B2GP-PLYP-D3(BJ)//ωB97X-D3(BJ) run on the gas-phase dissociative ionization e⁻ + Ru(CO)3(PF3) → Ru(CO)2(PF3) + CO⁺ + 2 e⁻ (remark: not checked against measurements) finished: 0 K thermochemical limit for the reaction = 15.88 eV
ωB97M-V//ωB97X-D3(BJ) run on gas-phase dissociative ionization e⁻ + SiMe2(OSiMe3) → SiMe(OSiMe3) + CH3⁺ + 2 e⁻ (remark: not checked against measurements) finished: 0 K thermochemical limit for the reaction = 11.92 eV
CCSD(T)//ωB97X-D3(BJ) run on SnCl3 + F⁻ channel of DEA to gaseous SnFCl3 (remark: not checked against measurements) finished: 0 K thermochemical limit for the reaction = 1.36 eV
B2GP-PLYP-D3(BJ)//ωB97X-D3(BJ) run on gas-phase dissociative electron attachment e⁻ + GaH2(OMe) → GaH2⁻ + OCH3 (remark: not checked against measurements) finished: 0 K thermochemical limit for the reaction = 3.00 eV
CCSD(T)//ωB97X-D3(BJ) run on gas-phase DEA channel SnH(CH=CH2) + e⁻ → SnH⁻ + C2H3 (remark: not checked against measurements) finished: 0 K thermochemical limit for the reaction = 1.56 eV
B2GP-PLYP-D3(BJ)//ωB97X-D3(BJ) run on gas-phase dissociative ionization e⁻ + SeMeBr → SeMe + Br⁺ + 2 e⁻ (remark: not checked against measurements) finished: 0 K thermochemical limit for the reaction = 13.80 eV
B2GP-PLYP-D3(BJ)//ωB97X-D3(BJ) run on the gas-phase dissociative ionization e⁻ + BCl2(OSiMe3) → BCl2 + OSiMe3⁺ (rearranged) + 2 e⁻ (remark: not checked against measurements) finished: 0 K thermochemical limit for the reaction = 12.43 eV
r2SCAN-D4//ωB97X-D3(BJ) run on gas-phase DEA channel Au(NH3) + e⁻ → Au⁻ + NH3 (remark: not checked against measurements) finished: 0 K thermochemical limit for the reaction = -1.54 eV